First-principles data

Calculations on ZnPbO₂ in Pbca with hybrid DFT (HSE06) yield a calculated E_gap of 3.13 eV. Calculations on Al₂₅Si₄ in I4̄3m with r²SCAN, from the Fermi surface yield a directionally averaged Drude plasma energy of 5.95 eV. With DFT (r2SCAN), we obtain for the (10-1) surface of Ga4Zr3O12 in C2/m an E_surf of 0.96 J/m2. Calculations on the (010) Be₂Ge₃O₈ surface in Pmn2₁ with DFT (r2SCAN) yield an E_surf of 0.75 J/m2.